First-principles data

indium selenide In3Se2 in R-3m, (10-11) face, 3.5 Å thin film by PET-OMAD-S (machine-learned potential) -> E_surf 0.56 J m⁻²
intermetallic CaPdCd in Pnma, neutral calcium-site vacancy, 24-atom supercell, elemental reference states by r²SCAN+D3(BJ) -> E_form 2.91 eV
CaInClBr2 in Cmcm, (110) face, 12.2 Å thin film by HISS -> calculated band-gap energy 3.98 eV
barium palladium antimonide BaPd2Sb2 in P4/nmm, arsenic incorporated on the antimony sublattice (4-fold site), 1 of 12 replaced by r2SCAN -> a 4.760 Å, c 10.71 Å, average nearest-neighbor distance at the 4-coordinate dopant site 2.630 Å, change in average atomic volume -1.093 %
SrPd2GaSi in P4/nmm, Sb substituting for Si, 1 in 8 by HSE06 -> DOS within ~0.4 eV of E_F 0.459 states/eV per atom
intermetallic Pt9CuSn2 in P4/mmm by SG4 -> DOS within ~0.4 eV of E_F 0.767 states/eV per atom
zirconium palladium antimonide ZrPd9Sb2 in P4/mmm, neutral palladium-site vacancy (site 1 of 4), 24-atom supercell, elemental reference states by HSE06 (remark: doubtful: it includes the strain energy of another functional's geometry) -> E_form 2.32 eV
intermetallic La2Au4CuGa3 in P-4m2, palladium incorporated on the gold sublattice (site 3 of 3), 12.5% Pd doping by r2SCAN -> a 4.475 Å, c 10.21 Å, average nearest-neighbor distance at the 5-coordinate dopant site 2.500 Å, change in average atomic volume -0.591 %